{"formula": "Pt", "sg": "Fm-3m", "case": "S migration by the interstitial mechanism, at the highest saddle for diffusion in three dimensions, S next to 5 Pt", "xc": "r²SCAN", "remark": "run without spin, though r2SCAN would give the crystal moments; rough, from a coarse k-mesh", "relaxation volume [Å³]": 23.3}
{"formula": "HfO2", "sg": "Pca2_1", "case": "nearest-neighbor Mg_Hf–Zr_Hf pair, most stable configuration of each charge state", "xc": "DD-r2SCAN", "remark": "not checked against measurements", "relaxation volume at charge -2, Fermi level at the top of the valence band [Å³]": 3.0, "relaxation volume of the defect with charge -2, electron chemical potential at the CBM [Å³]": -0.6, "linear strain dependence of the formation energy under in-plane biaxial tension on (001), defect charge -2, Fermi level pinned at the valence band edge [meV/%]": -35, "rate of change of formation energy with axial tensile strain, stress applied along [100] only, charge -2, electron chemical potential at the valence band maximum [meV/%]": 26}
{"formula": "GaN", "case": "nearest-neighbor S_N–Vac_Ga pair, most stable configuration of each charge state", "xc": "DD-r2SCAN", "remark": "the spin is unsure; not checked against measurements", "relaxation volume at charge +1, Fermi level at the top of the valence band [Å³]": 10.3, "relaxation volume of the defect with charge +1, electron chemical potential at the CBM [Å³]": 16.4, "linear strain dependence of the formation energy under in-plane biaxial tension on (001), defect charge +1, Fermi level pinned at the valence band edge [meV/%]": -299, "rate of change of formation energy with axial tensile strain, stress applied along [100] only, charge +1, electron chemical potential at the valence band maximum [meV/%]": -101}
{"formula": "α-quartz GeO2", "sg": "P3121", "case": "interstitial Sn, in the lowest form on its migration path", "xc": "GGA-PBEsol", "remark": "not checked against measurements", "relaxation volume at charge +2, Fermi level at the top of the valence band [Å³]": 27.8, "relaxation volume of the defect with charge +2, electron chemical potential at the CBM [Å³]": 37.8}
{"formula": "ZrC", "sg": "Fm-3m", "case": "F_i, ground-state site, kick-out geometry with F on the C site, F neighbors: 6 Zr and 1 C, matrix C shifted off-lattice", "xc": "r²SCAN", "remark": "rough, from a coarse k-mesh", "relaxation volume [Å³]": 10.0}
{"formula": "4H-SiC", "case": "nearest-neighbor Ga_Si–Vac_C pair, most stable configuration of each charge state", "xc": "r²SCAN", "remark": "not checked against measurements", "relaxation volume at charge -1, Fermi level at the top of the valence band [Å³]": 1.5, "relaxation volume of the defect with charge -1, electron chemical potential at the CBM [Å³]": 1.2, "linear strain dependence of the formation energy under in-plane biaxial tension on (001), defect charge -1, Fermi level pinned at the valence band edge [meV/%]": 32, "rate of change of the formation energy with uniaxial-stress tensile strain along [100], q = -1, Fermi energy at the valence band edge, lowest value over orientations [meV/%]": -51, "strain coefficient of the formation energy (tension positive) for uniaxial loading along [100] with free lateral relaxation, most positive over orientations, charge -1, Fermi level at E_V [meV/%]": 77}
{"formula": "TiAl3", "sg": "I4/mmm", "case": "P migration by the interstitial mechanism, on the way P takes a site of Al and pushes that atom out, at the highest saddle for diffusion in three dimensions, P next to 5 Al and 2 Ti, host Al displaced off the lattice sites", "xc": "r²SCAN", "remark": "rough, from a coarse k-mesh", "relaxation volume [Å³]": 23.3}
{"formula": "diamond cubic Si", "sg": "Fd-3m", "case": "C on Si's site next to Zn on Si's site, in its lowest form at each charge", "xc": "r²SCAN", "relaxation volume at charge -2, Fermi level at the top of the valence band [Å³]": -23.1, "relaxation volume of the defect with charge -2, electron chemical potential at the CBM [Å³]": -17.4, "linear strain dependence of the formation energy under in-plane biaxial tension on (001), defect charge -2, Fermi level pinned at the valence band edge [meV/%]": 177, "rate of change of the formation energy with uniaxial-stress tensile strain along [110], q = -2, Fermi energy at the valence band edge, lowest value over orientations [meV/%]": 75, "strain coefficient of the formation energy (tension positive) for uniaxial loading along [110] with free lateral relaxation, most positive over orientations, charge -2, Fermi level at E_V [meV/%]": 90}
{"formula": "TiSi2", "sg": "Cmcm", "case": "Cl_i migration, kick-out path (Cl onto the Si site, Si ejected), highest saddle for diffusion in 3D, Cl bonded to 3 Si and 4 Ti, with off-lattice host Si", "xc": "r²SCAN", "remark": "rough, from a coarse k-mesh", "relaxation volume [Å³]": 29.1}
{"formula": "Ti2N", "sg": "P42/mnm", "case": "I trapped at a vacancy of N, I next to 8 Ti and 3 N, host Ti displaced off the lattice sites", "xc": "r²SCAN", "remark": "rough, from a coarse k-mesh", "relaxation volume [Å³]": 20.2}
{"formula": "monoclinic ZrO2", "sg": "P2_1/c", "case": "nearest-neighbor F_O–Ga_Zr pair, most stable configuration of each charge state", "xc": "DD-r2SCAN", "remark": "not checked against measurements", "relaxation volume at charge -2, Fermi level at the top of the valence band [Å³]": 15.2, "relaxation volume of the defect with charge -2, electron chemical potential at the CBM [Å³]": 14.6, "linear strain dependence of the formation energy under in-plane biaxial tension on (001), defect charge -2, Fermi level pinned at the valence band edge [meV/%]": -200, "rate of change of formation energy with axial tensile strain, stress applied along [100] only, charge -2, electron chemical potential at the valence band maximum [meV/%]": -162}
{"formula": "cuprite Cu2O", "case": "nearest-neighbor Na_Cu–Zn_Cu pair, most stable configuration of each charge state", "xc": "HSE", "remark": "not checked against measurements", "relaxation volume in charge state 0 [Å³]": 9.3}
{"formula": "MoN", "sg": "Pnma", "case": "Cl trapped at a vacancy of N, Cl next to 6 Mo and 7 N", "xc": "r²SCAN", "remark": "rough, from a coarse k-mesh", "relaxation volume [Å³]": 10.3}
{"formula": "Ni", "sg": "Fm-3m", "case": "bound vacancy–boron pair, ferromagnetic, B with 8 Ni neighbors", "xc": "RPBE", "remark": "rough, from a coarse k-mesh", "relaxation volume [Å³]": -4.7}
{"formula": "HfZrO4", "sg": "Pc", "case": "Al on Zr's site next to Y on Hf's site, an ordered alloy, in its lowest form at each charge", "xc": "DD-r2SCAN", "remark": "not checked against measurements", "relaxation volume in charge state 0 [Å³]": 6.3, "dE_f/dε for biaxial strain in the (001) plane, tension positive, q = 0 [meV/%]": -78, "strain derivative of the defect formation energy under uniaxial tension along [100], charge state 0 [meV/%]": 13}
{"formula": "Ta", "sg": "Im-3m", "case": "S_i migration, S in 8-fold Ta coordination at the rate-determining saddle point for three-dimensional diffusion", "xc": "r²SCAN", "remark": "rough, from a coarse k-mesh", "relaxation volume [Å³]": 19.9}